XeF2 adsorbed on α-cristobalite SiO2(101) with 4.9 Si-CH3 per nm², coverage 0.61 per nm², intact by r2SCAN+rVV10 (remark: at best metastable, as a reacted form is lower in r2SCAN+rVV10) → distortion energy of the surface on adsorption 0.04 eV, adsorbate preparation energy 0.00 eV, interaction energy of adsorbate and substrate frozen in their adsorbed geometries -0.34 eV, nonlocal correlation contribution to the adsorption energy (dispersion) -0.20 eV, adsorption ΔZPE 0.01 eV, highest normal-mode wavenumber of the adsorbate in the harmonic approximation 536 cm^-1